Computed values

crystal	case	theory	remark	result
the gas-phase dissociation MoCp(allyl)(CO)⁻ → MoCp(CO) + allyl⁻	-	ωB97M-V//ωB97X-D3(BJ)	not checked against measurements; a ground state's spin is unsure	dissociation energy (T = 0 K) 4.17 eV
fluorite CeO2	zinc dopant on a cerium site	r²SCAN with HSE06 band edges	-	most positive thermodynamically stable charge state 4 e; lowest charge state that is stable -2 e
gas-phase reaction Ta(CH3)3Cl2 → Ta(CH3)3Cl + Cl	-	r²SCAN-D4//PBE0-D3(BJ)	not checked against measurements	enthalpy of reaction at 298 K 431.7 kJ/mol
AsH3 on non-crystalline Si3N4 with surface densities of 4.3 NH2 and 4.3 NH per nm²	undissociated, 0.86 molecules/nm²	RPBE-D3//r²SCAN+rVV10	not checked against measurements; one small patch, and a learned potential made the glass; the surface is metastable, as it has a lower form	adsorption energy (negative if bound) -0.38 eV